According to a mean-field microkinetic model on r2SCAN+rVV10//rev-vdW-DF2 (worse than guessing on published processes), thermal ALD of Rh on Rh(111) from Rh(C2H4)2Cp, then O2, then CH3OH (doses: 10 Pa for 2 s then 100 Pa for 10 s then 100 Pa for 10 s, with 5 s purges) (remark: this model missed its lab check; depends on steps whose barriers are unknown; the model has no sink for the precursor's carbon, so any that stays limits growth; the slab's lower magnetic state isn't used; self-limited growth) has a net growth per cycle of rhodium at a deposition temperature of 300 °C of 2.6 atoms/nm² and a net growth per cycle of rhodium at a deposition temperature of 400 °C of 2.1 atoms/nm².